HfTiZr2O2 (P1), at 4.5 GPa | PBEsol | volume per atom 14.3 Å3/atom
tetragonal Al8Ge (I4/mmm, tetragonal) | SCAN+rVV10 | volume per atom 16.3 Å3/atom